Calculated properties

DFT-HSE06 run on w-AlN, beryllium incorporated on the aluminum sublattice (Be_Al), charge 0, spin 1/2, about C3v symmetry, nucleus: Be with 3 N at 1.72 Å, part of the defect, 2.57 Å from the atom with the most spin finished: l = 1 component of the spin population in the atom's PAW sphere = -0.002 electrons
DFT-PBEsol run on cubic NiAl (Pm-3m), randomly distributed Sb_Al substitutional defects, Al-site fraction 6%, overall site fraction 2.8/100 finished: typical Sb–Sb nearest-neighbor distance = 4.50 Å, typical interatomic distance from antimony to the closest aluminum atom = 2.90 Å, typical interatomic distance from antimony to the closest nickel atom = 2.54 Å, typical Al–Al nearest-neighbor distance = 2.83 Å, typical interatomic distance from aluminum to the closest nickel atom = 2.46 Å, typical Ni–Ni nearest-neighbor distance = 2.83 Å
G0W0 from r²SCAN + r²SCAN relaxation energies run on cubic MgZn7Se8 (F-43m), platinum interstitial (Pt_i), ordered alloy (remark: a lower state may be missing; spin-orbit coupling matters here, and is left out; less sure for a partly filled d or f shell; the host's gap may be too narrow; not converged with the cell's size; not checked against measurements) finished: ε(+/0) − Ev = 0.88 eV
DFT-HSE06 run on monoclinic HfO2, sulfur–carbon defect pair (S_O–C_O), charge +1, spin 1/2, on the O site with 3 Hf at a mean 2.08 Å and the O site with 3 Hf at a mean 2.08 Å, about C1 symmetry, nucleus: C with 1 S at 1.72 Å and 3 Hf at 2.20 to 2.37 Å, part of the defect and with the most spin finished: smallest-magnitude principal component of the carbon-13 HFC tensor = -1.17 MHz, intermediate-magnitude principal value of the ¹³C hyperfine tensor = -3.88 MHz, principal ¹³C hyperfine coupling constant of largest magnitude = 170 MHz, core spin-polarisation contribution to the ¹³C Fermi contact term = -66.3 MHz
DFT-HSE06 run on HfZrO4 (Pc), W on Hf's site next to a vacancy of Hf, polar orthorhombic phase, Hf and Zr in alternate (001) planes, charge -1, spin 1/2, about C1 symmetry, nucleus: O with 1 Hf at 2.12 Å, 1 Zr at 2.15 Å and 1 O at 2.23 Å, with the most spin (remark: this charge is never the stable one) finished: ¹⁷O Fermi contact term = -46.1 MHz, ¹⁷O anisotropic hfi parameter (A∥ − a)/2 = -125 MHz, ¹⁷O quadrupolar coupling constant CQ = -14.0 MHz, quadrupole asymmetry parameter = 0.28, net spin within the atom's Voronoi cell = 0.834 electrons, PAW-sphere s spin population of the atom = 0.012 electrons
r²SCAN+rVV10 run on Si-substituted Pca2₁ Hf0.75Zr0.25O2, 6.25% of cation sites, fully relaxed (zero stress), one Hf23Zr7Si2O64 SQS realization, single ferroelectric domain, Voigt axes 1 ∥ long lattice vector and 3 ∥ P counted from fluorite finished: piezoelectric tensor component e33 at fixed internal coordinates = 0.52 C/m2, e33 − e33^(0), with e33^(0) the clamped-ion term = -2.62 C/m2, clamped-ion C33 = 461 GPa
LDA on r²SCAN+rVV10 geometries run on freestanding (111)-oriented cubic fluorite CeO2 (Fm-3m) film 6 cation layers thick, 1×2 cell, bare faces, 2 yttrium in place of cerium and 1 oxygen vacancy per 102 Å² cell, dopants in the middle layers (remark: not checked against measurements) finished: solution energy (taking up bixbyite Y2O3 and giving off fluorite CeO2) = 0.401 eV per Y, absolute change in vacuum-level offset upon doping = 0.10 eV
harmonic transition-state theory on rev-vdW-DF2 run on HCOOH* → CHOH* + O* on Mo(110) precovered with 5.3 I/nm², 1.12 nm² surface supercell (remark: this method missed its lab check on clean surfaces' barriers) finished: lg(k_fwd/s⁻¹) at 200 °C = 11.8, lg(k_fwd/s⁻¹) at 300 °C = 12.1, lg(k_fwd/s⁻¹) at 400 °C = 12.3, log10 of the site-normalized backward rate constant in s⁻¹ at unit coverages, 300 °C = 2.2
DFT-r2SCAN run on P substituting for Ru at the coincidence interface of RuAl(110) with Ti(0001), one solute atom per 1.26 nm², matched at 10:18 surface cells, rotated by 5.3°, Ti strained by -2.2% and -4.2% (remark: not checked against measurements; an idealized interface, with no sites tried inside the Ti) finished: ΔE_seg for the lowest-energy segregation site, bulk RuAl substitutional reference (negative = attractive) = -0.33 eV
DFT-r2SCAN run on β-Si3N4 (P63/m), technetium incorporated on the silicon sublattice (Tc_Si), μ_tot(q = 0) = 1 μB, μ_tot(q = -1) = 0 μB (remark: such values missed their lab check) finished: free-to-bound emission linewidth at 0 K (electron capture in charge state 0) = 0.50 eV, emission linewidth at 0 K for hole capture by the -1 charge state = 0.50 eV
RPBE ΔSCF on r²SCAN+rVV10 geometries run on clean (111) surface of platinum, surface Pt atom (bonded to H and 9 Pt; level with the adsorbate-free surface's top heavy atom; one of 5 alike) beside reacted AsH3 (split into As (on Pt) and 3 × H (on Pt)), surface coverage 0.94 nm⁻² (remark: its lab check passed, but had no case like this; other products may be lower) finished: Pt 4f7/2 core-level binding energy (CLBE, Fermi-level reference, aligned to one measured peak) = 70.89 eV, Pt 4f7/2 relative binding energy (substrate line set to zero) = -0.17 eV
transition-state theory on ωB97M-V//r²SCAN+rVV10 run on GaN(10-10), clean except for one Al in the nearest like top site not bonded to the site, reaction NH3(g) + CH3* → NH2* + CH4(g) (exchange with a surface group; the molecule's H atom bonds to the surface group's C atom, and the rest of the molecule stays on the surface) at a surface Ga atom, H* on an N next to the site, 1.32 nm² cell (remark: not checked against measurements) finished: lg(r/s⁻¹) per free surface site, gas → TS, 1 Torr, 700 °C = 3.4, lg(r/s⁻¹) per free surface site, gas → TS, 1 Torr, 900 °C = 3.2, lg(r/s⁻¹) per free surface site, gas → TS, 1 Torr, 1100 °C = 3.1, log10 k_ads→TS (k in s⁻¹) at 700 °C = 5.1, log10 k_ads→TS (k in s⁻¹) at 900 °C = 6.5, log10 k_ads→TS (k in s⁻¹) at 1100 °C = 7.6
HSE06 on r²SCAN+rVV10 geometries run on Zn+Ge co-substituted rocksalt GaN (cation-site fractions: 4.17% Zn, 4.17% Ge), zero pressure, one Ga44Zn2Ge2N48 SQS (remark: not checked against measurements) finished: ΔE_VBM with respect to the wurtzite phase (aligned at anion sites) = 0.17 eV, lowest unoccupied level relative to that of the wurtzite phase, aligned at the anions = -1.28 eV
G0W0 from r²SCAN + r²SCAN relaxation energies run on cubic InAl3P4 (P-43m), sodium incorporated on the indium sublattice (Na_In), ordered alloy (remark: the host's gap may be too narrow; not converged with the cell's size; not checked against measurements) finished: ε(−/2−) − Ev = 1.15 eV
DFT-HSE06 run on tetragonal BaTiO3, palladium interstitial (Pd_i) (remark: the perfect host is probably unstable at 0 K; a lower state may be missing; a further charge may be stable; this method missed its lab check) finished: lowest charge state that is stable = 0.00 e
r²SCAN on HSE06 geometries run on α-Al2O3, fluorine–calcium defect pair (F_O–Ca_Al), charge -1, spin 1/2, about C1 symmetry, nucleus: O with 4 Al at 1.86 to 1.98 Å, 1.91 Å from the atom with the most spin (remark: this charge is never the stable one; in a test radical the isotropic part was over 25% off the all-electron value) finished: ¹⁷O Fermi contact term = -56.1 MHz, ¹⁷O anisotropic hfi parameter (A∥ − a)/2 = -3.38 MHz
r²SCAN with half a core hole run on a-InGaZnO (In:Ga:Zn = 3:2:1), O atom (neighbours Ga at 1.82 Å (which has 4 O), In at 2.13 Å (6 O), In at 2.19 Å (6 O); 3.36 Å from the defect) at an O vacancy (charge +2; the missing O was bonded to 1 In and 2 Ga; nearest metals In at 2.3 Å, Ga at 2.3 Å, Ga at 2.4 Å, In at 2.9 Å and In at 3.4 Å), spectral broadening 1 eV, measured ZnO peak used as the energy calibration standard (remark: such values missed their lab check; a learned potential made the glass; includes a lasting rearrangement of the glass) finished: E_onset (O K-edge, σ = 0.25 Mb) = 531.81 eV, absorption-weighted mean photon energy ⟨E⟩ at the O K edge from 528 to 548 eV = 538.44 eV, energy of the 1st of 5 peaks in the oxygen K-edge X-ray absorption spectrum = 534.4 eV, absorption peak position E_peak at the O K edge (peak 2 of 5) = 536.4 eV, O K-edge absorption peak energy (3rd of 5 peaks) = 538.3 eV, O K-edge NEXAFS peak position (4th of 5) = 541.6 eV
HISS run on H-decorated N_C near the interface of SiO2 on 4H-SiC(11-20), 2.4 Å into the 4H-SiC from interface 1 (remark: one site in one model; involves a charge that breaks a bond of the interface's own; the passivant doesn't stay bonded at the defect; not checked against measurements) finished: hydrogen binding energy (positive when bound, relative to the free atom) for a charge-conserving reaction at q = 0 = 3.11 eV, BE w.r.t. free H atom (positive = bound, EF at 4H-SiC CB edge) = 1.84 eV
DFT-r2SCAN run on a-InGaZnO (In:Ga:Zn = 2:3:1), O atom (bonded to 1 In and 2 Ga; 4.00 Å from the defect) at an O vacancy holding one H (charge +1; as H on metal; the missing O was bonded to 1 In, 1 Ga and 1 Zn; nearest metals In at 1.7 Å, Zn at 2.1 Å, Ga at 2.4 Å, In at 3.2 Å and In at 3.4 Å) (remark: such values missed their lab check; a learned potential made the glass; includes a lasting rearrangement of the glass) finished: ¹⁷O NMR quadrupolar coupling parameter C_Q = 4.14 MHz, η (EFG) = 0.59
harmonic transition-state theory on rev-vdW-DF2 run on reaction Al(CH3)3* → Al(CH3)2* + CH3* on Rh(211) precovered with 1.7 hfac per nm², 1.78 nm² cell, hfac: hexafluoroacetylacetonate (remark: this method missed its lab check on clean surfaces' barriers; the layer has a lower arrangement that the search missed; the layer rearranges into a higher form than its reference, and a lower one may exist; the search may have missed a lower arrangement of the layer; may be too fast, as any rise to the separated fragments isn't counted) finished: log10 of the reactive sticking coefficient at 300 °C, neglecting site blocking by the layer = 0.0
PW6B95-D3(BJ)//ωB97X-D3(BJ) run on gaseous CrO(NH2NH)(OH)Cl2 (remark: spin-contaminated; hybrids probably favor this open-shell state too much) finished: ΔEST (triplet minus singlet) = 2.2 kJ mol⁻¹
rev-vdW-DF2//r²SCAN+rVV10 run on W(110) with its terrace covered by 0.9 Br per nm², etch step *WBr4 + *Br → WBr5(g) (the W is an adatom, and takes Br from the terrace), surface unit cell of 1.13 nm² (remark: not checked against measurements; the open-shell product is less sure) finished: reaction energy to the separated products = 7.23 eV
r²SCAN on r²SCAN+rVV10 geometries run on glassy CaMgSi2O6, reaction Ca-O + H2 → Ca-H + H-O of one molecule with one Ca-O bond, bond length 2.33 Å (representative site), attacked Ca bonded to 8 O, leaving O bonded to 1 Si, 1 Mg and 2 Ca, angles to the bond 84°, 91° and 140° (remark: the same calculation in r2SCAN+rVV10 missed its lab check on reaction energies; a learned potential made the glass; other bonds change too; the search is unsure in glasses with a metal) finished: ΔE_rxn (vs. free molecule + empty glass, negative = favourable) = 2.05 eV
harmonic transition-state theory on RPBE//rev-vdW-DF2 run on elementary step N(CH3)3* → CH3N(CH2)CH3* + H* at the Al/Ru-terminated (110) surface of RuAl finished: lg(k_fwd/s⁻¹) at 200 °C = 5.9, lg(k_fwd/s⁻¹) at 300 °C = 7.1, lg(k_fwd/s⁻¹) at 400 °C = 7.9, log10 of the site-normalized backward rate constant in s⁻¹ at unit coverages, 300 °C = 5.6, log10 of the reaction probability per gas-surface collision at 300 °C = -9.4
rev-vdW-DF2//r²SCAN+rVV10 run on niobium (110) surface, bare before adsorption, with 13.0 × 10¹⁴ I atoms/cm² adsorbed, surface unit cell of 0.92 nm² (remark: a rebuilt layer, which a real surface needn't reach; r2SCAN+rVV10 missed its lab check on level shifts) finished: work function Φ = 4.95 eV, work function change relative to the unmodified surface = 0.23 eV
DFT-r2SCAN run on W_Hf defect near the interface between amorphous HfO2 and the amorphous SiO2 beneath it, 0.3 Å into the amorphous HfO2 from interface 2, at a site bonded to 7 O, Fermi level at the VBM of amorphous HfO2, against bcc W and hcp Hf (remark: one site in one model; not checked against measurements) finished: formation energy of the defect with charge q = 0 = 6.28 eV, formation energy of the defect with charge q = -1 = 9.62 eV
PBEsol on HSE06 geometries run on wurtzite GaN, manganese–germanium defect pair (Mn_Ga–Ge_Ga), charge +1, spin 2, about C1 symmetry, nucleus: Ge with 4 N at 1.85 to 1.89 Å, part of the defect, 3.24 Å from the atom with the most spin (remark: the isotropic part lacks core polarization) finished: isotropic ⁷³Ge hyperfine constant = -2.87 MHz, ⁷³Ge dipolar hyperfine constant T (A∥ = a_iso + 2T) = -0.11 MHz
ωB97M-V/C-PCM//B3LYP-D4 run on aqueous reaction between the HF2⁻ anion and Si(SiH3)3-H (a cluster analogue of silicon) that breaks the Si–H bond, associative pathway, 4 additional explicit waters, etchant concentration 1 mol/L (remark: this method missed its lab check) finished: G(reactant complex) − G(separated reactants) at 25 °C = 34.1 kJ mol⁻¹, ΔG(separated reactants → TS1) for Si-F formation with 2 H transfers at 25 °C = 71.0 kJ mol⁻¹, ΔGIM relative to the sum of the isolated reactants (adduct intermediate, T = 25 °C) = 64.9 kJ mol⁻¹, ΔG(separated reactants → TS2) for Si–H bond cleavage with transfer of H at 25 °C = 99.7 kJ mol⁻¹, Gibbs free energy of the product complex relative to the separated reactants at 25 °C = -28.1 kJ mol⁻¹
LAK on r²SCAN geometries run on MgZnO2 (Pmc21) with 3.12% of the O sites occupied by Cl (1.3×10²¹ cm⁻³), ordered alloy, periodic array of neutral dopants, site beside 2 Mg and 2 Zn, at the undoped r2SCAN lattice, site symmetry m, no spin-orbit coupling (remark: not checked against measurements; another form is close in energy, and other methods may prefer it) finished: Fermi level position above the CBM = 1.060 eV
B2GP-PLYP-D3(BJ)//ωB97X-D3(BJ) run on gaseous Mo(MeCp), name: (methylcyclopentadienyl)molybdenum (remark: this method's mean absolute error is over its lab check's limit) finished: electron affinity E(optimized neutral) − E(optimized anion) = 0.93 eV
DFT-HSE06 run on diamond cubic Si (Fd-3m), Pt on Si's site next to Sb on Si's site, in its lowest form at each charge finished: lowest diagonal component of the elastic dipole tensor in its principal axes, for charge state +1 and a Fermi level at the valence band edge (positive if it swells the crystal) = 0.3 eV, intermediate principal value of the elastic dipole tensor (positive = expansive) for charge state +1, Fermi level at the VBM = 0.3 eV, P1 in the +1 charge state for EF = Ev (elastic dipole principal values ordered P1 ≥ P2 ≥ P3, positive for dilatation of the crystal) = 17.4 eV
DFT-r2SCAN run on amorphous gallium-zinc oxide (1:5 Ga:Zn), Zn atom (bonded to 4 O; 4.00 Å from the defect) at an O vacancy holding two H (charge +2; as one H on metal and a hydroxyl; the missing O was bonded to 4 Zn; nearest metals Zn at 1.9 Å, Zn at 2.0 Å, Zn at 2.4 Å, Zn at 2.7 Å and Zn at 3.5 Å) (remark: not checked against measurements; a learned potential made the glass; without the cell's charged background, about 0.2 eV higher per unit of positive charge; with the core hole its sign may differ) finished: initial-state ΔBE(Zn 1s) vs. the Zn mean in the defect-free film = -0.03 eV, ΔEB(Zn 1s, initial state) with respect to the same site in the defect-free cell = -0.01 eV